formula & system & theory & remark & result \\
\hline
shorted capacitor of wurtzite Al0.67Sc0.33N (0001) on Mo(110) and under Ti-ended TiN(111) & 8 cation planes thick, ordered alloy with zigzag chains of the rarer cation, bcc Mo and rock-salt TiN strained to fit the film, abrupt single-domain model & RPBE on r²SCAN+rVV10 geometries & not checked against measurements; the top electrode is strained by up to 5.6% & change in mean electron barrier of both interfaces on polarization reversal (P$_{up}$ − P$_{down}$) 0.35 eV; areal energy difference ΔE/A (polarised up minus polarised down) 0.80 J/m2 \\
NiAl(001)/PbTiO$_{3}$(001)/NiAl(001) capacitor (P4mm film, Ni-terminated electrodes) under short-circuit boundary conditions & 16 cation-plane slab terminated by TiO$_{2}$ at the bottom and PbO at the top, NiAl electrodes (CsCl structure type) strained in-plane to the film, abrupt interfaces, single-domain polarization & PBEsol on r²SCAN+rVV10 geometries & not checked against measurements; carriers spilled into the film in r2SCAN+rVV10, so barriers and fields reflect a pinned band edge, not the interface & change in mean electron barrier of both interfaces on polarization reversal (P$_{up}$ − P$_{down}$) 0.41 eV \\
short-circuited Ru(0001)/Hf$_{0.5}$Zr$_{0.5}$O$_{2}$(111)/Ru(0001) capacitor with a polar Pca2_1 film & 6 cation planes thick, ordered alloy, hcp Ru strained to fit the film, abrupt single-domain model, polarization counted from cubic fluorite, with Pt in place of the metal of the electrode's first plane at its top interface & RPBE on r²SCAN+rVV10 geometries & not checked against measurements & change in mean electron barrier of both interfaces on polarization reversal (P$_{up}$ − P$_{down}$) -0.21 eV; areal energy difference ΔE/A (polarised up minus polarised down) -0.29 J/m2 \\